Paired Ni and Si vacancies in NiSi (Pnma) was studied in DFT-r2SCAN (remark: not checked against measurements; the path runs obliquely to this direction), where its migration volume (along a) equals 1.0 Å³, its Vineyard attempt frequency (along a) equals 14 THz and its magnitude of the saddle's imaginary frequency (along a) equals 2.5 THz.
Within RPBE on rescaled r2SCAN geometries, brittle cleavage along a (0001) sheet of Ge solutes occupying Ru lattice sites in Ru (P63/mmc) (3.95 Ge atoms/nm² (1 per 4 primitive surface cells), charge-neutral supercell, cleaved between atomic layers 2.13 Å apart) (remark: the same calculation in r2SCAN missed its lab check; may be of another magnetic state) is found to have a change in the relaxed work of separation per Ge atom (its segregation energy from the crystal to the new surface, negative if it embrittles) of -1.46 eV and a relative change in the relaxed work of separation (from the pure crystal's) of -18.6 %.
Within r2SCAN+rVV10, an unsupported 6-cation-layer Hf0.5Zr0.5O2 (-111) slab cleaved from the monoclinic P21/c phase (Hf and Zr in alternate planes, bare, doped with 1 Ce for Hf per 44 Å² cell, dopants in the outermost cation layer) (remark: not checked against measurements) is found to have a mean change on doping in the bond vectors of cation layer 1 (counted from the face near the dopants) of 0.15 Å, a mean change on doping in the bond vectors of cation layer 2 (counted from the face near the dopants) of 0.03 Å, a mean change on doping in the bond vectors of cation layer 3 (counted from the face near the dopants) of 0.01 Å, a mean change on doping in the bond vectors of cation layer 4 (counted from the face near the dopants) of 0.00 Å, a mean change on doping in the bond vectors of cation layer 5 (counted from the face near the dopants) of 0.00 Å and a mean change on doping in the bond vectors of cation layer 6 (counted from the face near the dopants) of 0.00 Å.
Within r2SCAN+rVV10, β-Si3N4(10-10) with 4.5 NH2 and 4.5 NH per nm², after adsorbing 4.5 HCl per nm² (1.32 nm² cell) (remark: from a provisional projection) is found to have a mean H-N ICOHP (added H bonded to 1 N) of -8.46 eV and a mean H-N bond order ICOBI (added H bonded to 1 N) of 0.80.
Within LDA on rescaled PBEsol geometries, the (112) surface plane of TiN (Fm-3m) (unreconstructed, vicinal to Ti-terminated (111), lowest-energy step-edge termination (PBEsol, midway chemical potentials), least-coordinated atom N with 3 neighbours, 1.3 excess N atoms per period relative to bulk and terraces) (remark: not checked against measurements) is found to have a surface energy (chemical potentials midway between the pure elements' limits) of 3.48 J/m2.
An ordered monolayer of the thiol C18H38S (R-SH → RS* + ½ H2, R = octadecyl) on bare Al(111) (4.15 molecules per nm², 2 per cell) was studied in rev-vdW-DF2, where its number of gauche bonds in the tails equals 0 per cell, its mean number of bonds to the surface equals 2 per molecule and its mean bond length from the molecule's S to the surface's Al equals 2.45 Å.
Within r2SCAN + T-matrix and Boltzmann transport, aluminum at an interstitial site in InP (charge state +2, 1 unpaired electron, free-carrier scattering neglected, defect concentration 1 × 10²⁰ cm⁻³) (remark: this method missed its lab check on dopants that give free carriers; the defect's scattering is probably a little low; leaves out scattering by the defect's spin or reorientation) is found to have a mean phonon-defect scattering rate (0.5 THz) of 0.015 ns⁻¹, a mean phonon-defect scattering rate (1 THz) of 0.70 ns⁻¹, a mean phonon-defect scattering rate (1.5 THz) of 23 ns⁻¹, a mean phonon-defect scattering rate (2 THz) of 74 ns⁻¹ and a mean phonon-defect scattering rate (3 THz) of 89 ns⁻¹.
A hydroxyl's O at interstitial H (charge +1) in a-In–Ga–Zn–O with cation ratio In:Ga:Zn = 4:1:1 was studied in DFT-r2SCAN (remark: such values missed their lab check; a learned potential made the glass; some sites aren't minima in HSE06; some sites include a lasting rearrangement of the glass), where its size of the quadrupole coupling C_Q of ¹⁷O (mean over 30 sites) equals 5.00 MHz, its size of the quadrupole coupling C_Q of ¹⁷O (lowest of 30 sites) equals 2.88 MHz, its size of the quadrupole coupling C_Q of ¹⁷O (highest of 30 sites) equals 6.75 MHz, its scatter (1σ) of the size of the quadrupole coupling C_Q of ¹⁷O (over 30 sites) equals 1.02 MHz, its size of the quadrupole coupling C_Q of ¹⁷O (mean over the 4 sites where it's bonded to 2 In) equals 5.28 MHz and its size of the quadrupole coupling C_Q of ¹⁷O (mean over the 4 sites where it's bonded to 2 In and 1 Ga) equals 5.14 MHz.